Formula  Symmetry  Case  Theory  Remark  Result
RbCO  I4/mmm  -  DFT-PBEsol  -  median optical transition energy 8.100 eV
Mg6TiO8  Fm-3m  -  hybrid DFT (HSE06)  without LO-TO splitting  top zone-centre optical mode 685 cm^-1
Cd6 S2 Se3 Te1  Cm  (001) in-plane biaxial strain of -1.6%  MACE-MPA-0 (machine-learned potential)  -  total energy per atom referenced to zero strain 2.470 meV/atom; average in-plane stress (tensile positive) -0.832 GPa
Pd3Se4  C2/m  -1% uniaxial strain along [100]  hybrid DFT (HSE06)  -  cell volume per atom 19.4 Å³/atom